Simulation summary

Q: What does r2SCAN+rVV10 give for a slab model of the orthorhombic Pbcn Hf$_{0.5}$Zr$_{0.5}$O$_2$ (001) surface (free-standing, 2 cation layers) (indexed on a 5.0 × 5.7 × 5.2 Å cell, Hf and Zr in alternate planes, bare) (remark: not checked against measurements; the film left that phase as it relaxed, and what it became depends on the search)?
A: The excess stress per surface in the direction of the 4.95 Å cell edge (positive values tensile) is 0.43 N/m, the excess stress per surface transverse to the 4.95 Å cell edge (positive values tensile) is 3.05 N/m and the excess shear stress per face along the 4.95 Å cell edge (absolute value) is 4.70 N/m.